Calculations on silver copper tantalum sulfide (AgCu<sub>2</sub>TaS<sub>4</sub>) (space group P-42m) with r2SCAN yield a m<sub>e</sub>* (∥ ab) of 1.1 m0 and an effective electron mass in the c direction of 1.7 m0.
With r2SCAN, we obtain for Mg4Cu2Ga3 (space group C2/m) a reflectance dip wavelength of 630 nm and a reflectance at the dip of 65 %.
Calculations on C<sub>16</sub>H<sub>16</sub>Cl<sub>2</sub>N<sub>4</sub> (space group P-1) with r2SCAN+rVV10 yield an occupation n_3p per Cl atom of 5.1 and a centroid of the occupied Cl 3p PDOS (E<sub>VBM</sub> = 0) of -3.67 eV.
With r2SCAN, we obtain for the Sr-Pd-In-Sn compound SrPd<sub>2</sub>InSn (space group P2<sub>1</sub>/m) an interband part of Im ε(ω) at a photon energy of 0.5 eV of 68, an interband part of Im ε(ω) at a photon energy of 0.75 eV of 47, an interband part of Im ε(ω) at a photon energy of 1 eV of 31, an interband part of Im ε(ω) at a photon energy of 1.25 eV of 24, an interband part of Im ε(ω) at a photon energy of 1.5 eV of 15 and an interband part of Im ε(ω) at a photon energy of 2 eV of 8.7.
With r2SCAN+rVV10, we obtain for C<sub>2</sub>H<sub>8</sub>AgAsF<sub>6</sub>N<sub>2</sub> (space group Pnma) an energy separation ΔE to the next valence band of 0.00 eV.
Calculations on scandium nickel silicide (Sc<sub>4</sub>Ni<sub>3</sub>Si) (space group Pmm2) with r2SCAN yield a Si-site V<sub>zz</sub> of 3.33 ×10²¹ V/m² and a η<sub>Q</sub>(Si) of 0.14.
With r2SCAN+U, we obtain for rubidium neptunium oxide (Rb<sub>3</sub>NpO<sub>4</sub>) (space group P2/c) an onset of opposite-spin states below the top of the valence band of 1.24 eV and a fully spin-polarised energy range at the bottom of the conduction band of 0.56 eV.
Calculations on C10H8F2O2 (space group P1) with r2SCAN+rVV10 shifted to the HSE06 gap yield an energy at which direct absorption first reaches 1 per micrometre of 4.74 eV, a computed blueshift of the absorption onset from the bandgap of 0.13 eV, an energy at which direct absorption first reaches 10 per micrometre of 4.77 eV, a coefficient of direct absorption for 589 nm light of 0.00 per μm and an ideal solar cell efficiency η (thickness L = 0.5 μm, direct absorption) of 0.0 %.
With r2SCAN, we obtain for Zn<sub>2</sub>(BO<sub>3</sub>)Cl (space group R-3c) a Zn-site V<sub>zz</sub> of 3.42 ×10²¹ V/m², a η<sub>Q</sub>(Zn) of 0.00, an absolute value of the nuclear quadrupole coupling constant of zinc of 10.1 MHz, a highest ν<sub>NQR</sub>(Zn) of 3.03 MHz, a B-site V<sub>zz</sub> of 2.54 ×10²¹ V/m² and a η<sub>Q</sub>(B) of 0.00.
With r2SCAN+U, we obtain for Fe<sub>5</sub>O<sub>4</sub>F<sub>8</sub> (space group Cmmm) a formation energy from the elements of -2.18 eV/atom.
Calculations on C<sub>18</sub>H<sub>8</sub>N<sub>4</sub>Se<sub>2</sub>Te<sub>2</sub> (space group P-1) with r2SCAN+rVV10 yield an elastic stiffness constant C<sub>24</sub> of -4.1 GPa, an elastic stiffness constant C<sub>25</sub> of 6.5 GPa, an elastic stiffness constant C<sub>26</sub> of 0.5 GPa, an elastic stiffness constant C<sub>34</sub> of -1.7 GPa, an elastic stiffness constant C<sub>35</sub> of 6.0 GPa and an elastic stiffness constant C<sub>36</sub> of 0.4 GPa.
Calculations on LiMgCrF6 (space group P-31c) with r2SCAN+U yield an E<sub>hull</sub> of 11 meV per atom and a calculated density of 3.53 g/cm3.
With r2SCAN, we obtain for the W-Mn-Ir compound WMnIr<sub>6</sub> (space group P4/mmm) an avg. Bader charge (W) of 1.39 e, an avg. Bader charge (Mn) of 1.04 e and an avg. Bader charge (Ir) of -0.41 e.
With HSE06, we obtain for NpOBr (space group P4/nmm) a computed smallest direct gap of 2.86 eV.
Calculations on strontium aluminum sulfide (SrAl<sub>2</sub>S<sub>4</sub>) (space group I422) with r2SCAN+SOC yield a valence-band spin splitting of 0.00 meV and a conduction-band spin splitting of 5 meV.
With r2SCAN, we obtain for the Mg-Ru-Pd compound Mg<sub>8</sub>RuPd<sub>2</sub> (space group Immm) an ω<sub>p</sub> of 4.59 eV, an rms electron group velocity at E<sub>F</sub> of 5.97 ×10⁵ m/s, a ρλ of 15.0 ×10⁻¹⁶ Ω m², a ħω_p,min of 3.62 eV, a largest principal value of ω<sub>p</sub> of 5.15 eV and a figure of merit ρλ along the optimal transport axis of 11.4 ×10⁻¹⁶ Ω m².
With r2SCAN, we obtain for magnesium cadmium oxide (Mg<sub>3</sub>CdO<sub>4</sub>) (space group Pmmm) an elastic stiffness constant C<sub>11</sub> of 302 GPa, an elastic stiffness constant C<sub>12</sub> of 99.6 GPa, an elastic stiffness constant C<sub>13</sub> of 70.6 GPa, an elastic stiffness constant C<sub>22</sub> of 267 GPa, an elastic stiffness constant C<sub>23</sub> of 113 GPa and an elastic stiffness constant C<sub>33</sub> of 304 GPa.
With r2SCAN, we obtain for the Y-Ag-Ga compound Y<sub>3</sub>Ag<sub>3</sub>Ga<sub>8</sub> (space group Immm) an interband part of Im ε(ω) at a photon energy of 3 eV of 21 and an interband part of Im ε(ω) at a photon energy of 5 eV of 6.4.
Calculations on nickel tantalum telluride (NiTa<sub>4</sub>Te<sub>4</sub>) (space group Pbam) with r2SCAN+rVV10 yield an avg. Bader charge (Ni) of -1.13 e, an avg. Bader charge (Ta) of 1.02 e and an avg. Bader charge (Te) of -0.74 e.
Calculations on H<sub>2</sub>S·2HF (space group P1) with r2SCAN+rVV10 yield an effective mass of holes in a direction inclined at 12° to [10−1] of 1.1 m0, an effective mass of holes in a direction inclined at 17° to [1−11] of 5.7 m0 and an effective mass of holes in a direction inclined at 15° to [011] of 8.0 m0.
With r2SCAN+U, we obtain for strontium calcium iron oxide (SrCaFeO<sub>4</sub>) (space group I4mm) a reflectance at a wavelength of 450 nm of 25 %, a reflectance at a wavelength of 550 nm of 17 %, a reflectance at a wavelength of 633 nm of 13 % and a reflectance at a wavelength of 650 nm of 12 %.
Calculations on AuN2Te (space group P-1) with r2SCAN+rVV10 yield a shortest N–N distance of 1.09 Å and a NN Au–Te separation of 2.57 Å.
Calculations on the V-Fe-Rh-Ir compound VFeRhIr (space group I-4m2) with r2SCAN yield a reflectance at a wavelength of 450 nm of 67 %, a reflectance at a wavelength of 550 nm of 65 %, a reflectance at a wavelength of 633 nm of 63 % and a reflectance at a wavelength of 650 nm of 63 %.
With r2SCAN+rVV10, we obtain for NiThI (space group C2/m) a Fermi-level DOS including spin-orbit effects of 0.43 per eV per atom.